Simulation summary

We ran HSE on the (10-10) surface of La6ZnBi2 (P-62m) (15.0 Å film) and found that its work function is 2.72 eV.

We ran GGA-PBEsol on a neutral Ta-on-Nb antisite defect (Ta_{Nb}) (site 1 of 3) in Nb3TaHf4N8 (Pm) (cell size N_atoms = 32) and found that its density of states within about 0.4 eV of the Fermi energy is 0.272 states/eV per atom.

When substitutional Fe on the Nb site (Fe_{Nb}) in monoclinic wolframite scandium niobate (substitution level 1/4) is calculated with r²SCAN, the net spin magnetization integrated over the cell is 3 Bohr magnetons and the maximum local spin moment is 2.299 Bohr magnetons.

When a (100)-oriented rubidium silver bismuth chloride surface (I4/m) (7.3 Å thin film) is calculated with HSE, the calculated lowest direct band-gap energy E_dir is 4.064 eV.

When a two-dimensional crystal of W2TaS4Se2 (Cm) (layer number N = 1) is calculated with HISS, the calculated energy band gap is 0.00 eV.

We ran GGA-PBEsol on substitutional Si on the As site (Si_{As}) in Al2InP2As (P63mc) (substitution level 1/8) and found that its ΔE_sub is 1.29 eV.

When a (001)-oriented Co3Fe2Mn2 surface (I4/mmm) (9.9 Å thin film) is calculated with MEAM (force field), the surface energy γ is 1.89 J/m2.

When the (100) surface of Sr2Cu2Zn (Immm) (4.2 Å film) is calculated with HSE, the calculated energy band gap is 0.00 eV.

We ran GGA-PBEsol on a neutral interstitial O atom (O_{i}) in PtIr7 (Fm-3m) (cell size N_atoms = 32) and found that its density of states within about 0.4 eV of the Fermi energy is 1.032 states/eV per atom.

When a (11-20) surface slab of NiSrSi2 (~10 Å thick, indexed on the ordered crystal's axes, outermost Ni replaced by Pt) is calculated with HSE, the work function is 3.48 eV.

We ran r²SCAN on Lu2W3O12 (C2/c) (remark: doubtful: two programs disagree under PBEsol) and found that its lattice parameter β (conventional cell) is 109.0 deg.

When PbNiLu (P-62m) is calculated with SevenNet-l3i5 (machine-learned potential), the volume is 20.3 Å³/atom.

When AgFrS (Cmcm) is calculated with r²SCAN, the conduction-band effective mass is 0.39 m₀.

We ran r²SCAN on the (001) surface of MgLa2 (Cmcm) (5.7 Å film) and found that its mean nearest-neighbour (NN) spacing is 3.388 Å and its shortest interatomic distance is 3.317 Å.

We ran r²SCAN on a neutral vacancy on the S sublattice (V_{S}) (site 1 of 5) in Zn6Hg2S5Se3 (R3m) (48-atom supercell, referenced to the pure elements) and found that its energy of formation is 1.04 eV.

We ran LDA on a (100)-oriented Cd2MgSe3 surface (C2/m) (11.8 Å thin film) and found that its IP is 5.22 eV.

When TiNbVIr (F-43m) is calculated with LDA, the calculated energy band gap is 0.00 eV.

When the neutral Mg self-interstitial (Mg_{i}) in NiMgF5 (C2/c) (cell size N_atoms = 28) is calculated with HSE (remark: not the ground state; doubtful), the calculated widest gap in the density of states around EF is 1.597 eV.

When Al2PdRu (Cmmm) is calculated with r²SCAN, the density of states within about 0.4 eV of the Fermi energy is 0.217 states/eV per atom.

When a neutral interstitial H atom (H_{i}) in IrWNbO9 (P3) (36-atom supercell, referenced to the pure elements) is calculated with PET-OMAD-S (machine-learned potential), the energy of formation is -1.69 eV.

We ran GGA-PBEsol on a (010)-oriented Sn2Si3C4Ge surface (Imm2) (3.4 Å thin film) and found that its surface energy γ is 0.86 J/m2.

When a neutral Zn vacancy in Zr3IrRhAuZn3 (P3) (27-atom cell) is calculated with HSEsol, the density of states within about 0.4 eV of the Fermi energy is 0.492 states/eV per atom.

When La4Ba2As3N2 (I4/mmm) is calculated with PET-MAD-S 1.6 (machine-learned potential) (remark: without LO-TO splitting), the highest-frequency Γ mode without LO–TO splitting is 355 cm-1.

We ran GGA-PBEsol on a (101)-oriented NiV surface (P4/nmm) (10.3 Å thin film) and found that its density of states within about 0.2 eV of the Fermi energy is 1.181 states/eV per atom.